DFT results

Task: estimate the r2SCAN+SOC result for tetragonal Mg-Mo-Au compound MgMo2Au3 (P4/mmm, tetragonal) (constrained to the MgMo2Rh3 lattice).
Answer: density of states within about 0.2 eV of the Fermi energy 0.675 states/eV per atom

Q: What does HSE06 give for tetragonal Si5C4Ge (I-4m2, tetragonal)?
A: The density of states within about 0.2 eV of the Fermi energy is 0.123 states/eV per atom.